DFT results

With r2SCAN on HSE06 geometries, we obtain for Sb on Al's site in alpha-Al2O3 [R-3c] (charge -3, spin 1/2, about C1 symmetry, nucleus: O with 4 Al at 1.86 to 2.06 Å, 2.92 Å from the atom with the most spin) (remark: this charge is never the stable one) a ¹⁷O quadrupolar coupling constant CQ of 3.32 MHz and a net unpaired spin inside the atomic Voronoi polyhedron of 0.046 electrons. With rev-vdW-DF2, we obtain for an ordered monolayer of the thiol C11H24S (R-SH → RS* + H*, R = undecyl, H* on a surface anion) on pristine m-HfO2(001) (3.79 molecules per nm², 1 per cell) (remark: this kind of calculation missed its lab check; such changes were mostly too negative) a WF shift vs. uncoated substrate (flat-band vacuum-level step) of -1.29 eV. With ωB97M-V//ωB97X-D3(BJ), we obtain for gas-phase fragmentation of the SiCl2BrI⁻ anion to Cl⁻ and neutral SiClBrI (remark: not checked against measurements) a D(0 K) of 2.29 eV. Calculations on the decomposition of adsorbed MoO(OH)Br2 to adsorbed MoO2Br2 and adsorbed H on the silicon-terminated (10-11) face of hexagonal MoSi2 with optB88-vdW//rev-vdW-DF2 (remark: this method puts whole depositions too far uphill) yield a ΔE of reaction with adsorbates at infinite separation of -0.67 eV.